| Formula | Space group | Case | Theory | Result |
|---|---|---|---|---|
| rhombohedral Sr2LaMg2In2 | R-3m, no. 166 | - | DFT (r2SCAN) | magnitude of e²qQ/h at the La site 2.96 MHz; highest La NQR frequency 0.635 MHz; Mg-site Vzz 2.22 ×10²¹ V/m²; quadrupole asymmetry parameter for magnesium 0.00; magnitude of e²qQ/h at the Mg site 10.7 MHz; highest Mg NQR frequency 3.21 MHz |
| monoclinic La2IrAuGa | P21/m, no. 11 | - | DFT (r2SCAN) | Ir-site Vzz -30.7 ×10²¹ V/m²; quadrupole asymmetry parameter for iridium 0.95; magnitude of e²qQ/h at the Ir site 605 MHz; highest Ir NQR frequency 345 MHz; Au-site Vzz 21.5 ×10²¹ V/m²; quadrupole asymmetry parameter for gold 0.10 |
| monoclinic PtAlTe4 | C2/m, no. 12 | - | r2SCAN+rVV10 | Pt-site Vzz 5.05 ×10²¹ V/m²; quadrupole asymmetry parameter for platinum 0.16 |
| monoclinic Ni8Pt2Zn | C2/m, no. 12 | - | DFT (r2SCAN) | Pt-site Vzz 4.29 ×10²¹ V/m²; quadrupole asymmetry parameter for platinum 0.99 |
| orthorhombic Rb2AuCl | Cmcm, no. 63 | Au-197 Moessbauer spectrometry | r2SCAN+rVV10 | Mössbauer quadrupole splitting of gold 2.08 mm/s; Au-site Vzz 19.5 ×10²¹ V/m²; quadrupole asymmetry parameter for gold 0.23 |
| CaMnTi(PO4)3 | Cc | at 300 K | r2SCAN+U | intragrain lattice thermal conductivity along a for a grain size of 100 nm 1.6 W m⁻¹ K⁻¹; intragrain lattice thermal conductivity along b for a grain size of 100 nm 1.5 W m⁻¹ K⁻¹ |
| CaPtIrO6 | P-31c | 193Ir Mössbauer spectrum | DFT (r2SCAN) | Mössbauer quadrupole splitting of iridium 1.69 mm/s; Ir-site Vzz 10.9 ×10²¹ V/m²; quadrupole asymmetry parameter for iridium 0.00 |
| cubic SbTe3O8 | Ia-3, no. 206 | - | DFT (r2SCAN) | theoretical minimum direct energy gap 0.35 eV; bandgap calculated with spin–orbit coupling (SOC) 0.27 eV |
| monoclinic ScTi2O5 | Cc, no. 9 | - | r2SCAN+U | one-dimensional rms displacement of Sc atoms at 298 K 0.067 angstrom; one-dimensional rms displacement of Ti atoms at 298 K 0.063 angstrom; one-dimensional rms displacement of O atoms at 298 K 0.074 angstrom |
| monoclinic K2AgCoF6 | C2/m, no. 12 | - | r2SCAN+U | cell volume per atom 15 Å3/atom |
| hexagonal Ca3PtIn5 | P-62m, no. 189 | - | DFT (r2SCAN) | Pt-site Vzz 14.5 ×10²¹ V/m²; quadrupole asymmetry parameter for platinum 0.00 |
| Ge0.06Sb0.23Te0.227Se0.483 glass | - | - | a learned potential | mean coordination number ⟨r⟩ 2.496 |
| Pm-3m CsCl(110) on a Pn-3m Cu2O(110) substrate | - | - | r2SCAN+rVV10 | dipole potential step across the interface -1.74 eV |
| monoclinic CrH2Br6 | C2/c, no. 15 | - | r2SCAN+U+rVV10 | DOS effective mass md* of the conduction band 13 m_e; effective conduction band density of states (300 K) 1.2e+21 cm⁻³; gap to the next-higher conduction band in the same spin channel 0.00 eV; hole mass 4.5 m_e; hole DOS effective mass 6.1 m_e; effective valence band density of states (300 K) 3.8e+20 cm⁻³ |
| Pb0.945Sn0.055S | Fm-3m, no. 225 | configurationally random alloy | hybrid DFT (HSE06) | theoretical energy gap 0.7 eV |
| cubic MnRuIrSi | F-43m, no. 216 | - | r2SCAN with spin–orbit coupling | m_orb(Mn) for M ∥ [1 −1 1] 0.045 μ_B; m_orb(Mn) for M ∥ [110] 0.047 μ_B |